First-principles data

transition-state theory on ωB97M-V//PBE0-D3(BJ) run on gas-phase reaction Ta(OEt)5 + H2O → Ta(OH)(OEt)4 + EtOH (remark: not checked against measurements; the saddle lies below the separated products; the reactants first form a complex; the barrier from the reactants' complex may be much higher) finished: log10 of the rate per molecule in s⁻¹ under 100 Pa of the co-reactant (200 °C) = 3.2, log10 of the rate per molecule in s⁻¹ under 100 Pa of the co-reactant (300 °C) = 2.9, log10 of the rate per molecule in s⁻¹ under 100 Pa of the co-reactant (400 °C) = 2.8
transition-state theory on r²SCAN-D4//PBE0-D3(BJ) run on gas-phase reaction W(NMe2)6 + H2O → W(NMe2)5(OH) + HNMe2 (remark: not checked against measurements; the barrier from the reactants' complex may be much higher) finished: log10 of the rate per molecule in s⁻¹ under 100 Pa of the co-reactant (200 °C) = -18.4, log10 of the rate per molecule in s⁻¹ under 100 Pa of the co-reactant (300 °C) = -14.8, log10 of the rate per molecule in s⁻¹ under 100 Pa of the co-reactant (400 °C) = -12.3
transition-state theory on r²SCAN-D4//PBE0-D3(BJ) run on gas-phase reaction Zn(NMe2)2 + H2S → Zn(NMe2)(SH) + HNMe2 (remark: not checked against measurements; the reactants first form a complex; the barrier from the reactants' complex may be much higher) finished: log10 of the rate per molecule in s⁻¹ under 100 Pa of the co-reactant (200 °C) = 5.4, log10 of the rate per molecule in s⁻¹ under 100 Pa of the co-reactant (300 °C) = 4.9, log10 of the rate per molecule in s⁻¹ under 100 Pa of the co-reactant (400 °C) = 4.7
transition-state theory on ωB97M-V//PBE0-D3(BJ) run on the gas-phase reaction Ni(dmamp)2 + H2 → NiH(dmamp) + Hdmamp, dmamp: 1-dimethylamino-2-methyl-2-propoxo (remark: not checked against measurements; the saddle lies below the separated products; a ground state's spin is unsure; spin-contaminated; the products need a change of spin; oxidative addition wasn't searched) finished: log10 of the rate per molecule in s⁻¹ under 100 Pa of the co-reactant (200 °C) = -10.0, log10 of the rate per molecule in s⁻¹ under 100 Pa of the co-reactant (300 °C) = -7.5, log10 of the rate per molecule in s⁻¹ under 100 Pa of the co-reactant (400 °C) = -5.7
transition-state theory on PBE0-D3(BJ) run on gas-phase reaction MgEt2 + H2O → MgEt(OH) + C2H6 (remark: not checked against measurements; the reactants first form a complex; the barrier from the reactants' complex may be much higher; at the collision or kT/h limit) finished: log10 of the rate per molecule in s⁻¹ under 100 Pa of the co-reactant (200 °C) = 7.0
transition-state theory on r²SCAN-D4//PBE0-D3(BJ) run on the gas-phase reaction SeF2 + NH3 → SeF(NH2) + HF (remark: not checked against measurements; the barrier from the reactants' complex may be much higher) finished: log10 of the rate per molecule in s⁻¹ under 100 Pa of the co-reactant (200 °C) = -5.7, log10 of the rate per molecule in s⁻¹ under 100 Pa of the co-reactant (300 °C) = -4.3, log10 of the rate per molecule in s⁻¹ under 100 Pa of the co-reactant (400 °C) = -3.3
transition-state theory on r²SCAN-D4//PBE0-D3(BJ) run on the gas-phase reaction ZnBr2 + H2S → ZnBr(SH) + HBr (remark: not checked against measurements; the saddle lies below the separated products; the barrier from the reactants' complex may be much higher) finished: log10 of the rate per molecule in s⁻¹ under 100 Pa of the co-reactant (200 °C) = 1.0, log10 of the rate per molecule in s⁻¹ under 100 Pa of the co-reactant (300 °C) = 1.5, log10 of the rate per molecule in s⁻¹ under 100 Pa of the co-reactant (400 °C) = 1.9
transition-state theory on PBE0-D3(BJ) run on gas-phase reaction CoCp(cod) + NH3 → Co(NH2)(cod) + CpH, cod: 1,5-cyclooctadiene (remark: not checked against measurements; the products need a change of spin; the barrier from the reactants' complex may be much higher) finished: log10 of the rate per molecule in s⁻¹ under 100 Pa of the co-reactant (200 °C) = -19.3, log10 of the rate per molecule in s⁻¹ under 100 Pa of the co-reactant (300 °C) = -15.4, log10 of the rate per molecule in s⁻¹ under 100 Pa of the co-reactant (400 °C) = -12.7
transition-state theory on r²SCAN-D4//PBE0-D3(BJ) run on the gas-phase reaction Mn(MeCp)(CO)3 + NH3 → Mn(NH2)(CO)3 + MeCpH (remark: not checked against measurements; the saddle lies below the separated products; the barrier from the reactants' complex may be much higher) finished: log10 of the rate per molecule in s⁻¹ under 100 Pa of the co-reactant (200 °C) = -20.6, log10 of the rate per molecule in s⁻¹ under 100 Pa of the co-reactant (300 °C) = -16.5, log10 of the rate per molecule in s⁻¹ under 100 Pa of the co-reactant (400 °C) = -13.7
transition-state theory on r²SCAN-D4//PBE0-D3(BJ) run on gas-phase reaction BBr3 + H2S → BBr2(SH) + HBr (remark: not checked against measurements; the barrier from the reactants' complex may be much higher) finished: log10 of the rate per molecule in s⁻¹ under 100 Pa of the co-reactant (200 °C) = -3.0, log10 of the rate per molecule in s⁻¹ under 100 Pa of the co-reactant (300 °C) = -1.9, log10 of the rate per molecule in s⁻¹ under 100 Pa of the co-reactant (400 °C) = -1.2
transition-state theory on r²SCAN-D4//PBE0-D3(BJ) run on gas-phase reaction HfCl4 + NH3 → HfCl3(NH2) + HCl (remark: not checked against measurements; the saddle lies below the separated products; the barrier from the reactants' complex may be much higher) finished: log10 of the rate per molecule in s⁻¹ under 100 Pa of the co-reactant (200 °C) = -3.9, log10 of the rate per molecule in s⁻¹ under 100 Pa of the co-reactant (300 °C) = -2.6, log10 of the rate per molecule in s⁻¹ under 100 Pa of the co-reactant (400 °C) = -1.7
transition-state theory on ωB97M(2)//PBE0-D3(BJ) run on gas-phase reaction ZrCp(NMe2)3 + HF → ZrF(NMe2)3 + CpH (remark: not checked against measurements; the barrier from the reactants' complex may be much higher) finished: log10 of the rate per molecule in s⁻¹ under 100 Pa of the co-reactant (200 °C) = -2.1, log10 of the rate per molecule in s⁻¹ under 100 Pa of the co-reactant (300 °C) = -1.2, log10 of the rate per molecule in s⁻¹ under 100 Pa of the co-reactant (400 °C) = -0.6
transition-state theory on r²SCAN-D4//ωB97M-V run on the gas-phase reaction In(NEt2)3 + H2S → In(NEt2)2(SH) + HNEt2 (remark: not checked against measurements; the reactants first form a complex; the barrier from the reactants' complex may be much higher) finished: log10 of the rate per molecule in s⁻¹ under 100 Pa of the co-reactant (200 °C) = 5.0, log10 of the rate per molecule in s⁻¹ under 100 Pa of the co-reactant (300 °C) = 4.3, log10 of the rate per molecule in s⁻¹ under 100 Pa of the co-reactant (400 °C) = 3.9
transition-state theory on PBE0-D3(BJ) run on the gas-phase reaction Ge(OEt)4 + HF → GeF(OEt)3 + EtOH (remark: not checked against measurements; the barrier from the reactants' complex may be much higher) finished: log10 of the rate per molecule in s⁻¹ under 100 Pa of the co-reactant (200 °C) = 0.1, log10 of the rate per molecule in s⁻¹ under 100 Pa of the co-reactant (300 °C) = 0.6, log10 of the rate per molecule in s⁻¹ under 100 Pa of the co-reactant (400 °C) = 1.0
transition-state theory on PBE0-D3(BJ) run on gas-phase reaction Sb(OiPr)3 + NH3 → Sb(NH2)(OiPr)2 + iPrOH (remark: not checked against measurements; the barrier from the reactants' complex may be much higher) finished: log10 of the rate per molecule in s⁻¹ under 100 Pa of the co-reactant (200 °C) = -3.3, log10 of the rate per molecule in s⁻¹ under 100 Pa of the co-reactant (300 °C) = -2.3, log10 of the rate per molecule in s⁻¹ under 100 Pa of the co-reactant (400 °C) = -1.7
transition-state theory on ωB97M-V//PBE0-D3(BJ) run on gas-phase reaction AsMe3 + H2O → AsMe2(OH) + CH4 (remark: not checked against measurements; the barrier from the reactants' complex may be much higher) finished: log10 of the rate per molecule in s⁻¹ under 100 Pa of the co-reactant (200 °C) = -24.8, log10 of the rate per molecule in s⁻¹ under 100 Pa of the co-reactant (300 °C) = -19.9, log10 of the rate per molecule in s⁻¹ under 100 Pa of the co-reactant (400 °C) = -16.4